DFT results

We ran DFT (r2SCAN) on InSbNAs [P3m1, no. 156] (with the lattice vectors of InGaNAs) and found that its min. optical phonon freq. at Γ (imag. as negative) is 48.30 cm-1.